A neutral antimony antisite on the copper site (site 1 of 3) in Ba2Cu4GeSb3 (space group P-4m2) (calculated in a cell of 30 atoms) was studied in HSE12, where its D(E) averaged from about 0.4 eV below to about 0.4 eV above E_F equals 0.264 states/eV per atom.